Simulation summary

Within r2SCAN+rVV10, one Zr atom on an unsupported 1H-MoS2 monolayer in which a single Mo is replaced with Re (at the transition state for passing through) is found to have a shortest Zr-Mo distance of 2.90 Å and a deformation energy of the sheet of 7.69 eV.